Crystal; Symmetry; Case; Method; Remark; Result
ScInCS; P3m1; neutral C vacancy, 36-atom cell; GGA-PBE; -; "net μ_spin per cell 0.017 μB; highest spin magnetic moment among all atomic sites 0.003 μB"
NaLiNb2O6; R3; neutral Nb vacancy (site 2 of 2), 40-atom cell; GGA-PBEsol; -; "net μ_spin per cell 1 μB; highest spin magnetic moment among all atomic sites 0.261 μB"
ceria (CeO₂); -; F incorporated on the O sublattice (F_O), 1-in-16 replacement; GGA-PBEsol; -; "net μ_spin per cell 0.999 μB; highest spin magnetic moment among all atomic sites 0.135 μB"
galena (PbS); -; In incorporated on the Pb sublattice (In_Pb), 1-in-16 replacement; LDA; doubtful; "net μ_spin per cell 0.403 μB; highest spin magnetic moment among all atomic sites 0.067 μB"
WHfLi₂O₆; R3; neutral Li vacancy (V_Li) (3-fold site), 40-atom host supercell; GGA-PBE; -; "net μ_spin per cell 0.999 μB; highest spin magnetic moment among all atomic sites 0.121 μB"
Fe3Al2Si3; P-1; Bi substituting for Si (11-fold site), 1 in 12; WC; -; "net μ_spin per cell 1 μB; highest spin magnetic moment among all atomic sites 0.367 μB"
rhombohedral LaOF; R-3m; neutral F vacancy (V_F), 24-atom host supercell; r2SCAN+rVV10; -; "net μ_spin per cell 1 μB; highest spin magnetic moment among all atomic sites 0.044 μB"
RuTiPb₂O₆; I4/m; F incorporated on the O sublattice (F_O) (site 1 of 2), 8.33% F-doped; HSEsol; -; "net μ_spin per cell 3 μB; highest spin magnetic moment among all atomic sites 1.077 μB"
TaNbCo4; F-43m; neutral Ta vacancy, 24-atom cell; GGA-PBEsol; doubtful; "net μ_spin per cell 0.030 μB; highest spin magnetic moment among all atomic sites 0.003 μB; spin polarisation in the vicinity of the Fermi level -7.84 %"
Mn₃Cd₂Te₅; Cm; Sb incorporated on the Te sublattice (Sb_Te) (site 4 of 5), 1-in-15 replacement; GGA-PBE; not the ground state; "net μ_spin per cell 44 μB; highest spin magnetic moment among all atomic sites 4.793 μB"
MoWSSe₃; P3m1; Nb incorporated on the W sublattice (Nb_W) (next to 6 Se), 16.7% Nb-doped; GGA-PBEsol; doubtful; "net μ_spin per cell 0.000 μB; highest spin magnetic moment among all atomic sites 0.000 μB"
alpha-NaH2N; Fddd; neutral H vacancy, 32-atom cell; AM05; -; "net μ_spin per cell 1 μB; highest spin magnetic moment among all atomic sites 0.231 μB"
defect chalcopyrite HgGa2Se4; I-4; Ti substituting for Ga (site 1 of 2), 25% Ti; LDA; -; "net μ_spin per cell 0.910 μB; highest spin magnetic moment among all atomic sites 0.599 μB"
MoSe₂; -; Fe incorporated on the Mo sublattice (Fe_Mo) in a sheet, 25% Fe-doped; PW91; -; "net μ_spin per cell 2 μB; highest spin magnetic moment among all atomic sites 2.023 μB"
Al₃As₂Sb; P3m1; neutral Al vacancy (V_Al) (site 3 of 6), 48-atom host supercell; PBE+D3(BJ); doubtful; "net μ_spin per cell 0.261 μB; highest spin magnetic moment among all atomic sites 0.011 μB"
wurtzite AlN; -; neutral H interstitial (Hᵢ), 48-atom host supercell; GGA-PBEsol; -; "net μ_spin per cell 1 μB; highest spin magnetic moment among all atomic sites 0.416 μB"